With HSE06, we obtain for an O vacancy in a stack of monoclinic HfO2(010) between Mo(110) electrodes (6.7 Å from the electrode's outer plane at interface 1, in the monoclinic HfO2, at a site bonded to 4 Hf, 9.4×10¹³ per cm²) (remark: one site in one model; not checked against measurements) a defect formation energy at the electrode Fermi level, referenced to O<sub>2</sub> molecules of 6.47 eV, an O scavenging energy with the electrode interior taking up this site's O interstitially (negative = energy gain) of 5.99 eV and a relocation energy of oxygen from this site to the nearest interface (negative if favorable) of 2.06 eV.
Calculations on a vacuum-separated ZrO<sub>2</sub> (010) slab containing 6 cation planes and constructed from the non-centrosymmetric orthorhombic structure (space group Pca2_1) (polar axis along c, 2 HCl adsorbed on each surface per 27 Å² cell) with r2SCAN+rVV10 (remark: not checked against measurements; the bare film is only metastable; sensitive to the arrangement of H) yield a shift in bulk-based ionization potential from the bare-slab value (averaged over both surfaces) of 1.08 eV.
With PBEsol (partly with r2SCAN force constants) + T-matrix and Boltzmann transport, we obtain for a Cr atom occupying an Al lattice site in cubic aluminium phosphide (q = +1, 2S = 2, no scattering by free electrons or holes) (remark: the same calculation in r2SCAN missed its lab check on dopants that give free carriers; the defect's scattering is probably a little low; leaves out scattering by the defect's spin or reorientation) a concentration of defects at which the phonon thermal conductivity at room temperature falls by 10% of 1.9e+19 cm^-3 and a concentration of defects at which the phonon thermal conductivity at room temperature falls by 50% of 2.8e+20 cm^-3.
Calculations on the reaction Rh(EtCp)(chd)(g) + 13 HCOOH(g) → Rh(s) + 26 CO(g) + 43/2 H2(g) (chd: 1,3-cyclohexadiene) with ωB97M-V with measured sublimation enthalpies (remark: this method missed its lab check) yield a reaction enthalpy ΔH at T = 298 K of 20.24 eV.
Calculations on TiSi2 (Fddd) (C54 structure, axes b < a < c, in compression along [100], other stresses relaxed) with r2SCAN (remark: past the first instability in r2SCAN) yield a true compressive stress at 12% compression of 63.1 GPa, a true compressive stress at 14% compression of 77.8 GPa, a true compressive stress at 14.8% compression of 81.5 GPa and a true compressive stress at 15% compression of 81.3 GPa.
Calculations on a top Y atom (originally bonded to 8 F) carrying 2 I (the surface has 2 F fewer) on YF3(010) (1.66 nm² cell) with r2SCAN+rVV10 yield a net Bader charge on the Y atom of 2.36 e, a total Bader charge of the ligands of -1.34 e, an outward relaxation of the Y atom of 0.04 Å, a shortest bond distance from the Y atom to the surface of 2.21 Å and a CN of Y to the surface (remaining bonds, excluding ligands) of 7.
Calculations on a freestanding NW (wire axis ∥ [2-1-10], D = 0.59 nm) of tantalum disilicide (P6<sub>2</sub>22, No. 180) (9 atoms per unit cell, composition Ta<sub>3</sub>Si<sub>6</sub>, T = 300 K, transport along the wire axis) with RPBE on rescaled r2SCAN geometries (remark: not checked against measurements; partly reconstructed from the ideal cut) yield a G<sub>ball</sub> (ΔE<sub>F</sub> = -0.2 eV) of 2.81 G₀, a G<sub>ball</sub> (ΔE<sub>F</sub> = -0.1 eV) of 1.48 G₀, a G<sub>ball</sub> (ΔE<sub>F</sub> = +0.1 eV) of 1.01 G₀ and a G<sub>ball</sub> (ΔE<sub>F</sub> = +0.2 eV) of 1.32 G₀.
With r2SCAN+rVV10, we obtain for the etch step *AlF + HF(g) → *AlF-F + H (on 1 O), where F is shared with Al (HF splitting its H-F bond; once the site has reacted with 1 HF) on adsorbate-free (1-102) surface of alpha-phase Al<sub>2</sub>O<sub>3</sub> (simulation box with 1.22 nm² in-plane area) (remark: not checked against measurements) a reaction energy ΔE<sub>r</sub> (product relative to isolated reactants) of -1.18 eV.
Calculations on Cd on Ga's site next to Sn on Ga's site in wurtzite GaN (P63mc) (in its lowest form at each charge) with DD-r2SCAN (remark: not checked against measurements) yield a minimum principal component of the elastic dipole tensor, charge state +1, Fermi level at the valence band maximum (positive for expansion) of 14.1 eV, an intermediate principal value of the force dipole tensor (elastic dipole, positive for dilation of the crystal) in the +1 charge state, E<sub>F</sub> at the valence band top of 22.8 eV and a largest principal value of the elastic dipole tensor in charge state +1 with the Fermi level at the VBM (positive for lattice expansion) of 23.5 eV.
Calculations on an O atom (bonded to 4 In; 3.77 Å from the defect) at an O vacancy with one H 2.4 Å away (charge -1; as H on metal; the missing O was bonded to 2 In, 1 Ga and 1 Zn; the metals nearest to the vacant site are In at 1.5 Å, In at 1.8 Å, Zn at 2.6 Å, Ga at 2.9 Å and Zn at 3.7 Å) in amorphous In-Ga-Zn-O (In:Ga:Zn = 5:1:3) with LAK on r2SCAN geometries (remark: such values missed their lab check; a learned potential made the glass; it may ionize in a larger cell; metals trap two of the electrons, and in HSE06 such forms are almost never as stable as charge +1; the sign means little, as η is near 1) yield a ¹⁷O C_Q of -2.13 MHz.
Calculations on an O atom (bonded to 3 In; 3.88 Å from the defect) at an O vacancy (charge 0; the missing O was bonded to 2 In and 2 Zn; nearest metals Zn at 1.5 Å, In at 1.9 Å, In at 2.3 Å, Zn at 2.3 Å and Zn at 3.5 Å) in amorphous In-Ga-Zn-O (In:Ga:Zn = 3:1:1) with LAK on r2SCAN geometries (remark: such values missed their lab check; a learned potential made the glass; it may ionize in a larger cell) yield a ¹⁷O C_Q of 3.70 MHz.
Calculations on a defect pair of a C atom occupying an As lattice site and an As antisite on the Ga site in gallium(III) arsenide (lowest-energy structure taken separately for each charge) with DD-r2SCAN yield a transition level ε(0/−) measured from the VBM of 1.00 eV, a dε(0/-1)/dP, referenced to the VBM of 26 meV/GPa and a pressure coefficient of E<sub>C</sub> − ε(0/-1) of 88 meV/GPa.